Computed values

When B2TeO5 [C2/c, monoclinic] is calculated with r²SCAN+rVV10 shifted to the HSE06 gap, the refractive index at 589 nm (along a) is 1.73, the refractive index at 589 nm (perpendicular to the ab plane) is 1.80 and the refractive index at 589 nm (along b) is 1.82.

When Na2Cu(C5O5)2·6H2O [P-1, triclinic] is calculated with r²SCAN+rVV10 shifted to the HSE06 gap, the refractive index at 589 nm (at 9° from a) is 1.48, the refractive index at 589 nm (at 7° from c) is 2.16 and the refractive index at 589 nm (nearly perpendicular to the ac plane) is 2.23.

When Li2Y2US6 [C2/m] is calculated with r²SCAN shifted to the HSE06 gap, the refractive index at 589 nm (perpendicular to the ab plane) is 2.19, the refractive index at 589 nm (at 11° from a) is 2.36 and the refractive index at 589 nm (at 11° from b) is 2.36.

When LuAg2NaF8 [I422, tetragonal] is calculated with r²SCAN shifted to the HSE06 gap, the refractive index at 589 nm (across c) is 1.67 and the refractive index at 589 nm (along c) is 1.85.

When SnP2O6 [Cc, monoclinic] is calculated with r²SCAN shifted to the HSE06 gap, the refractive index at 589 nm (at 5° from c) is 1.62, the refractive index at 589 nm (nearly perpendicular to the bc plane) is 1.67 and the refractive index at 589 nm (along b) is 1.68.

We ran r²SCAN shifted to the HSE06 gap on K3NpMo2O10 [P-1] and found that its refractive index at 589 nm (at 28° from a) is 1.77, its refractive index at 589 nm (at 35° from c) is 1.78 and its refractive index at 589 nm (at 31° from b) is 1.85.

We ran r²SCAN+rVV10 shifted to the HSE06 gap on Cs2SrCu2Cl6 [C2/m] and found that its refractive index at 589 nm (along c) is 1.71, its refractive index at 589 nm (along b) is 1.73 and its refractive index at 589 nm (perpendicular to the bc plane) is 1.74.

When CuCaN [C2/c, monoclinic] is calculated with r²SCAN shifted to the HSE06 gap, the refractive index at 589 nm (at 44° from c) is 3.24, the refractive index at 589 nm (at 30° from a) is 3.35 and the refractive index at 589 nm (along b) is 3.58.

We ran r²SCAN shifted to the HSE06 gap on LiFeN [Pnma] and found that its refractive index at 589 nm (along a) is 2.86, its refractive index at 589 nm (along b) is 4.04 and its refractive index at 589 nm (along c) is 3.08.

When Ir2Sr3O7 [P2/c, monoclinic] is calculated with r²SCAN shifted to the HSE06 gap, the refractive index at 589 nm (along c) is 0.54, the refractive index at 589 nm (along b) is 0.56 and the refractive index at 589 nm (perpendicular to the bc plane) is 2.43.

We ran r²SCAN shifted to the HSE06 gap on BiY2Li3Se6 [C2/m, monoclinic] and found that its refractive index at 589 nm (nearly perpendicular to the ab plane) is 2.83, its refractive index at 589 nm (along b) is 2.97 and its refractive index at 589 nm (at 3° from a) is 2.97.

We ran r²SCAN+rVV10 shifted to the HSE06 gap on BiPb2CsBr8 [P2/m, monoclinic] and found that its refractive index at 589 nm (at 37° from c) is 2.20, its refractive index at 589 nm (along b) is 2.24 and its refractive index at 589 nm (at 37° from a) is 2.35.